Calculated properties

Within r²SCAN+rVV10 shifted to the HSE06 gap, Mg2SeBr2 (P-3m1) is found to have a static index of refraction (electronic only) of 2.05, an electronic dielectric constant of 4.19, a real refractive index (589 nm) of 2.11, a birefringence Δn at long wavelengths of 0.038, a Δn(589 nm) of 0.048 and an Abbe number (νd) of 25.

InPu2Br6 (P-31m) was studied in r²SCAN+rVV10 shifted to the HSE06 gap, where its static index of refraction (electronic only) equals 2.50, its electronic dielectric constant equals 6.25, its real refractive index (589 nm) equals 2.16, its birefringence Δn at long wavelengths equals 1.216, its Δn(589 nm) equals 0.221 and its photon energy hν at the 1 per micron onset of direct absorption equals 0.63 eV.

Within r²SCAN shifted to the HSE06 gap, Hf3Pd3Sb4 (I-43d) is found to have a static index of refraction (electronic only) of 5.01, an electronic dielectric constant of 25.1, a real refractive index (589 nm) of 5.06, a photon energy hν at the 1 per micron onset of direct absorption of 1.29 eV, a computed absorption edge offset above Eg of 0.32 eV and a photon energy hν at the 10 per micron onset of direct absorption of 1.40 eV.

Within r²SCAN shifted to the HSE06 gap, Na2NbO2(AsO4) (C2/c) is found to have a static index of refraction (electronic only) of 1.80, an electronic dielectric constant of 3.23, a real refractive index (589 nm) of 1.83, a birefringence Δn at long wavelengths of 0.077, a Δn(589 nm) of 0.086 and an Abbe number (νd) of 33.

scheelite-type AgReO4 was studied in r²SCAN shifted to the HSE06 gap, where its static index of refraction (electronic only) equals 2.18, its electronic dielectric constant equals 4.73, its real refractive index (589 nm) equals 2.26, its birefringence Δn at long wavelengths equals 0.034, its Δn(589 nm) equals 0.045 and its Abbe number (νd) equals 19.

Within r²SCAN+rVV10 shifted to the HSE06 gap, CsZnCl3 (C2/m) is found to have a static index of refraction (electronic only) of 1.68, an electronic dielectric constant of 2.81, a real refractive index (589 nm) of 1.70, a birefringence Δn at long wavelengths of 0.034, a Δn(589 nm) of 0.037 and an Abbe number (νd) of 47.

Within r²SCAN shifted to the HSE06 gap, Ba4AlSbO8 (Cmmm) is found to have a static index of refraction (electronic only) of 1.94, an electronic dielectric constant of 3.75, a real refractive index (589 nm) of 1.97, a birefringence Δn at long wavelengths of 0.014, a Δn(589 nm) of 0.016 and an Abbe number (νd) of 39.

Within r²SCAN shifted to the HSE06 gap, PbSnF6 (R-3) is found to have a static index of refraction (electronic only) of 1.55, an electronic dielectric constant of 2.40, a real refractive index (589 nm) of 1.57, a birefringence Δn at long wavelengths of 0.013, a Δn(589 nm) of 0.013 and an Abbe number (νd) of 45.

C18H16 (C2/c) was studied in r²SCAN+rVV10 shifted to the HSE06 gap, where its static index of refraction (electronic only) equals 1.94, its electronic dielectric constant equals 3.77, its real refractive index (589 nm) equals 2.08, its birefringence Δn at long wavelengths equals 0.236, its Δn(589 nm) equals 0.334 and its Abbe number (νd) equals 6.8.

C18H18BNO (P-1) was studied in r²SCAN+rVV10 shifted to the HSE06 gap, where its static index of refraction (electronic only) equals 1.81, its electronic dielectric constant equals 3.27, its real refractive index (589 nm) equals 1.86, its birefringence Δn at long wavelengths equals 0.231, its Δn(589 nm) equals 0.259 and its Abbe number (νd) equals 22.

Tl3Pb2SbS6 (C2/m) was studied in r²SCAN+rVV10 shifted to the HSE06 gap, where its static index of refraction (electronic only) equals 3.44, its electronic dielectric constant equals 11.9, its real refractive index (589 nm) equals 3.07, its birefringence Δn at long wavelengths equals 0.167, its Δn(589 nm) equals 0.434 and its photon energy hν at the 1 per micron onset of direct absorption equals 0.90 eV.

Within r²SCAN shifted to the HSE06 gap, Ca5NpN5 (C2/m) is found to have a static index of refraction (electronic only) of 2.63, an electronic dielectric constant of 6.91, a real refractive index (589 nm) of 2.67, a birefringence Δn at long wavelengths of 0.080, a Δn(589 nm) of 0.458 and a photon energy hν at the 1 per micron onset of direct absorption of 1.82 eV.

Within r²SCAN+rVV10 shifted to the HSE06 gap, Rb4ScSbCl12 (P4/mmm) is found to have a static index of refraction (electronic only) of 1.78, an electronic dielectric constant of 3.18, a real refractive index (589 nm) of 1.86, a birefringence Δn at long wavelengths of 0.018, a Δn(589 nm) of 0.037 and a photon energy hν at the 1 per micron onset of direct absorption of 2.43 eV.

K2CeCdS4 (P2/m) was studied in r²SCAN+rVV10 shifted to the HSE06 gap, where its static index of refraction (electronic only) equals 2.30, its electronic dielectric constant equals 5.29, its real refractive index (589 nm) equals 2.57, its birefringence Δn at long wavelengths equals 0.221, its Δn(589 nm) equals 0.419 and its photon energy hν at the 1 per micron onset of direct absorption equals 2.23 eV.

CsKSiSe2S (C2/m) was studied in r²SCAN+rVV10 shifted to the HSE06 gap, where its static index of refraction (electronic only) equals 1.98, its electronic dielectric constant equals 3.92, its real refractive index (589 nm) equals 2.05, its birefringence Δn at long wavelengths equals 0.140, its Δn(589 nm) equals 0.172 and its Abbe number (νd) equals 20.

K3Sm2ErS6 (C2/m) was studied in r²SCAN+rVV10 shifted to the HSE06 gap, where its static index of refraction (electronic only) equals 2.17, its electronic dielectric constant equals 4.69, its real refractive index (589 nm) equals 2.27, its birefringence Δn at long wavelengths equals 0.110, its Δn(589 nm) equals 0.139 and its Abbe number (νd) equals 15.

CaSnN2 (Pna2_1) was studied in r²SCAN shifted to the HSE06 gap, where its static index of refraction (electronic only) equals 2.28, its electronic dielectric constant equals 5.18, its real refractive index (589 nm) equals 2.42, its birefringence Δn at long wavelengths equals 0.037, its Δn(589 nm) equals 0.052 and its photon energy hν at the 1 per micron onset of direct absorption equals 2.53 eV.

C10H15NO2S (P2_1) was studied in r²SCAN+rVV10 shifted to the HSE06 gap, where its static index of refraction (electronic only) equals 1.64, its electronic dielectric constant equals 2.69, its real refractive index (589 nm) equals 1.66, its birefringence Δn at long wavelengths equals 0.074, its Δn(589 nm) equals 0.082 and its Abbe number (νd) equals 57.

LiBaAuSe2 (Cmme) was studied in r²SCAN+rVV10 shifted to the HSE06 gap, where its static index of refraction (electronic only) equals 2.60, its electronic dielectric constant equals 6.76, its real refractive index (589 nm) equals 2.90, its birefringence Δn at long wavelengths equals 0.124, its Δn(589 nm) equals 0.189 and its photon energy hν at the 1 per micron onset of direct absorption equals 1.97 eV.

Within r²SCAN+U+rVV10 shifted to the HSE06 gap, TlMnSnBr5 (C2/c) is found to have a static index of refraction (electronic only) of 2.08, an electronic dielectric constant of 4.31, a real refractive index (589 nm) of 2.18, a birefringence Δn at long wavelengths of 0.033, a Δn(589 nm) of 0.029 and an Abbe number (νd) of 13.

Within r²SCAN shifted to the HSE06 gap, YAcGeO5 (C2/c) is found to have a static index of refraction (electronic only) of 1.84, an electronic dielectric constant of 3.40, a real refractive index (589 nm) of 1.87, a birefringence Δn at long wavelengths of 0.075, a Δn(589 nm) of 0.079 and an Abbe number (νd) of 48.

Within r²SCAN shifted to the HSE06 gap, CaCuCrS3 (P2_1/m) is found to have a static index of refraction (electronic only) of 2.78, an electronic dielectric constant of 7.71, a real refractive index (589 nm) of 3.17, a birefringence Δn at long wavelengths of 0.213, a Δn(589 nm) of 0.339 and a photon energy hν at the 1 per micron onset of direct absorption of 1.79 eV.

KCaBeCl5 (C2/c) was studied in r²SCAN+rVV10 shifted to the HSE06 gap, where its static index of refraction (electronic only) equals 1.63, its electronic dielectric constant equals 2.66, its real refractive index (589 nm) equals 1.65, its birefringence Δn at long wavelengths equals 0.014, its Δn(589 nm) equals 0.014 and its Abbe number (νd) equals 50.

Within r²SCAN+U+rVV10 shifted to the HSE06 gap, MgCo2Cl6 (C2/m) is found to have a static index of refraction (electronic only) of 1.75, an electronic dielectric constant of 3.05, a real refractive index (589 nm) of 1.77, a birefringence Δn at long wavelengths of 0.017, a Δn(589 nm) of 0.020 and an Abbe number (νd) of 36.